Simulation summary

formula  symmetry  case  functional  remark  formation energy E_f [eV]
VTi₂CN₂  I4/mmm  neutral C vacancy (Vac_C), supercell size: 30 atoms, reference: pure elements  DFT-HSE06  doubtful: it includes the strain energy of another functional's geometry  0.11
Cd5S3Se2  C2  neutral Se-on-S antisite (site 2 of 2), 30-atom cell, from the pure elements  DFT-HSE06  -  0.06
Sn₂Ni₃Pd₃  Pmmm  neutral Pd vacancy (V_Pd) (next to 6 Ni, 2 Pd and 4 Sn), supercell size: 32 atoms, reference: pure elements  DFT-r2SCAN  -  1.47
MoNi6Al  P4/mmm  neutral Mo vacancy, 32-atom cell, from the pure elements  DFT-HSE06  doubtful: it includes the strain energy of another functional's geometry  0.25
Ti3SnN  Cmcm  neutral Sn vacancy, 30-atom cell, from the pure elements  PET-OMAD-S (machine-learned potential)  -  2.67
PbMgSe₂  P1̄  neutral interstitial F atom (Fᵢ), supercell size: 32 atoms, reference: pure elements  vdW-DF3-opt2  doubtful: it includes the strain energy of another functional's geometry  -2.93
fcc Rh  -  neutral interstitial Rh (Rhᵢ), supercell size: 27 atoms, reference: pure elements  GFN1-xTB (tight binding)  -  5.08
rhombohedral double perovskite TaBiBa₂O₆  -  neutral interstitial O (Oᵢ), supercell size: 40 atoms, reference: pure elements  DFT-HSE06  doubtful: it includes the strain energy of another functional's geometry  0.81
ordered AlP₀.₅Sb₀.₅  R3m  neutral Al vacancy (V_Al) (next to 3 P and 1 Sb), supercell size: 72 atoms, reference: pure elements  PET-OMat-S (machine-learned potential)  -  2.50
Al₃GaIn₄N₈  Pm  neutral In vacancy (V_In) (site 4 of 4), supercell size: 32 atoms, reference: pure elements  PET-OMat-S (machine-learned potential)  -  5.80
Ti₄Zr₃HfN₄  Pm  neutral interstitial Zr (Zrᵢ), supercell size: 24 atoms, reference: pure elements  vdW-DF3-opt2  doubtful: it includes the strain energy of another functional's geometry  4.29
Pd₃Pt₄Ir  C2/m  neutral Pd vacancy (V_Pd) (next to 4 Pd and 8 Pt), supercell size: 32 atoms, reference: pure elements  DFT-r2SCAN  -  1.05
Zn₅Cu₆Ge  P2/m  neutral Cu vacancy (V_Cu) (next to 4 Cu, 2 Ge and 6 Zn), supercell size: 24 atoms, reference: pure elements  DFT-PBEsol  -  0.49
Sn2S3Te  -  neutral Te vacancy in a sheet, 36-atom cell, from the pure elements  DFT (LDA)  doubtful: it includes the strain energy of another functional's geometry  1.05
In₂Cu₃Pd₄  C2/m  neutral antisite Cu on the Pd sublattice (Cu_Pd) (next to 6 Cu, 3 In and 3 Pd), supercell size: 36 atoms, reference: pure elements  optB88-vdW  doubtful: it includes the strain energy of another functional's geometry  0.50
Hg₂Cd₂STe₃  Pmm2  neutral Hg vacancy (V_Hg) (next to 4 Te), supercell size: 32 atoms, reference: pure elements  PBEsol+D3(BJ)  doubtful: it includes the strain energy of another functional's geometry  1.92
Nb2Mo3  P4/mmm  neutral H interstitial, 40-atom cell, Mo-rich  PET-MAD-S 1.6 (machine-learned potential)  -  -0.25
Ga₅InP₃Sb₃  P1  neutral interstitial In (Inᵢ), supercell size: 24 atoms, reference: pure elements  DFT-HSE06  doubtful: it includes the strain energy of another functional's geometry  2.88
Sn₃Pd₁₂Pt  P4/mmm  neutral Pd vacancy (V_Pd) (site 3 of 5), supercell size: 32 atoms, reference: pure elements  DFT-r2SCAN  -  1.04
Zn₆STe₅  Pm  neutral antisite S on the Te sublattice (S_Te) (site 1 of 5), supercell size: 24 atoms, reference: pure elements  MACE-MPA-0+D3(BJ) (machine-learned potential)  -  -0.66
Cu₃PS₄  P4̄3m  neutral antisite S on the Cu sublattice (S_Cu), supercell size: 32 atoms, reference: pure elements  PET-OMat-S (machine-learned potential)  -  2.02
Al₆Ga₂As₅Sb₃  Cm  neutral Sb vacancy (V_Sb) (site 2 of 3), supercell size: 48 atoms, reference: pure elements  DFT-r2SCAN  -  2.99
Al₂Sc₃YN₆  C2/m  neutral antisite Y on the Sc sublattice (Y_Sc) (site 2 of 2), supercell size: 36 atoms, reference: pure elements  optB86b-vdW  doubtful: it includes the strain energy of another functional's geometry  0.80
Sn₂Ge₄SeTe₅  P1  neutral Sn vacancy (V_Sn) (next to 1 Se and 5 Te), supercell size: 24 atoms, reference: pure elements  DFT-PBEsol  -  0.71
NiPdLaSb₂  P4/nmm  neutral antisite Sb on the Pd sublattice (Sb_Pd), supercell size: 30 atoms, reference: pure elements  MACE-MPA-0 (machine-learned potential)  -  2.25
AlGa₃B₄N₈  Cm  neutral Ga vacancy (V_Ga) (site 1 of 2), supercell size: 32 atoms, reference: pure elements  r2SCAN-L  doubtful: it includes the strain energy of another functional's geometry  5.14
Zn₃Cd₂Be₂S₇  Cm  neutral S vacancy (V_S) (next to 1 Be, 1 Cd and 2 Zn), supercell size: 42 atoms, reference: pure elements  DFT (LDA)  doubtful: it includes the strain energy of another functional's geometry  3.85
MgAu6In  P-6m2  neutral O interstitial, 24-atom cell, from the pure elements  MACE-MPA-0 (machine-learned potential)  -  -0.43
SnNb₄C₂S  P6̄m2  neutral Sn vacancy (V_Sn), supercell size: 32 atoms, reference: pure elements  r2SCAN+rVV10  doubtful  1.78
ZnCd₅Se₄Te₂  Cm  neutral Se vacancy (V_Se) (site 3 of 4), supercell size: 36 atoms, reference: pure elements  SOGGA  doubtful: it includes the strain energy of another functional's geometry  2.92
Al₂InPd₈  P1̄  neutral Al vacancy (V_Al), supercell size: 33 atoms, reference: pure elements  PET-MAD-S 1.6 (machine-learned potential)  -  3.35
AlFe₂Ta  P4/mmm  neutral Ta vacancy (V_Ta), supercell size: 32 atoms, reference: pure elements  DFT-r2SCAN  -  4.66